First-principles data

## Bi4Te2O9Br2 [P4mm, #99]
r²SCAN+rVV10 results
average Bader volume per Bi atom: 17.8 Å^3
average Bader volume per Te atom: 17.4 Å^3
average Bader volume per Br atom: 32.1 Å^3
average Bader volume per O atom: 12.5 Å^3

## CeCd3As3 [Cmcm, #63]
r²SCAN+rVV10 results
average Bader volume per Ce atom: 21.7 Å^3
average Bader volume per Cd atom: 22.6 Å^3
average Bader volume per As atom: 30.0 Å^3

## tetragonal lanthanum oxychloride
r2SCAN results
average Bader volume per La atom: 19.1 Å^3
average Bader volume per O atom: 12.9 Å^3
average Bader volume per Cl atom: 27.0 Å^3

## Na3YSc2Te6 [C2/m, #12]
r²SCAN+rVV10 results
average Bader volume per Na atom: 10.0 Å^3
average Bader volume per Y atom: 16.2 Å^3
average Bader volume per Sc atom: 12.0 Å^3
average Bader volume per Te atom: 47.0 Å^3

## Na3Bi2VSe6 [C2/m]
r²SCAN+rVV10 results
average Bader volume per Na atom: 9.7 Å^3
average Bader volume per Bi atom: 23.0 Å^3
average Bader volume per V atom: 11.4 Å^3
average Bader volume per Se atom: 34.7 Å^3

## Rb3SmDy2S6 [C2/m, #12]
r²SCAN+rVV10 results
average Bader volume per Rb atom: 27.2 Å^3
average Bader volume per Sm atom: 17.9 Å^3
average Bader volume per Dy atom: 15.9 Å^3
average Bader volume per S atom: 32.7 Å^3

## RbAgB2Cl8 [R-3]
r²SCAN+rVV10 results
average Bader volume per Rb atom: 26.3 Å^3
average Bader volume per Ag atom: 19.7 Å^3
average Bader volume per B atom: 2.5 Å^3
average Bader volume per Cl atom: 27.9 Å^3

## PbN2I2 [C2/m]
r²SCAN+rVV10 results
average Bader volume per Pb atom: 26.6 Å^3
average Bader volume per N atom: 19.6 Å^3
average Bader volume per I atom: 50.5 Å^3

## SrAg5Zn2 [Immm]
r2SCAN results
average Bader volume per Sr atom: 20.0 Å^3
average Bader volume per Ag atom: 21.6 Å^3
average Bader volume per Zn atom: 16.5 Å^3

## BaTi12S16 [Cm, #8]
r2SCAN results
average Bader volume per Ba atom: 29.6 Å^3
average Bader volume per Ti atom: 9.5 Å^3
average Bader volume per S atom: 23.6 Å^3

## CsAuC2 [P4/mmm, #123]
r2SCAN results
average Bader volume per Cs atom: 41.3 Å^3
average Bader volume per Au atom: 41.7 Å^3
average Bader volume per C atom: 16.6 Å^3

## MnPd3O6 [Cmmm, #65]
r²SCAN+U results
average Bader volume per Mn atom: 9.8 Å^3
average Bader volume per Pd atom: 12.8 Å^3
average Bader volume per O atom: 10.6 Å^3